DFT results

Eu<sub>4</sub>GeSTe<sub>4</sub> in I4mm
functional: SevenNet-0 (machine-learned potential)
frequency of the lowest Γ-point optical mode (negative values denote imaginary frequencies): -81.27 cm-1

SnMoS<sub>4</sub> in Pmmn
functional: HSE06+D3(BJ)
computed electronic band gap: 0.00 eV